Calculated properties

crystal  case  functional  remark  net magnetic moment per dopant [Bohr magnetons]  magnetisation projected onto the W atom [Bohr magnetons]  magnetic moment on the ligands of W [Bohr magnetons]
α-Ga2O3 (R-3c) with 1.56 % of the Ga atoms substituted by W, i.e. 6.5×10²⁰ W per cm³  neutral dopants arranged periodically, fixed undoped r2SCAN cell, without spin-orbit interaction  r2SCAN  not checked against measurements  2.93  2.22  0.13